{"compound": "YPdAl6", "space_group": "P4/mmm", "method": "r2SCAN", "CIE L*": 81, "a* value": 1, "b* (CIELAB color)": -1, "chroma C*": 2}